Calculated properties

an O vacancy near the interface of amorphous Y2O3 on amorphous SiO2, 0.2 Å into the amorphous SiO2 from interface 1, at a site bonded to 2 Si + 1 Y; TASK (remark: one site in one model; a metastable level in HSE06; the same calculation in HSE06 missed its lab check); +1/0 CTL referenced to the VBM of amorphous Y2O3: 0.04 eV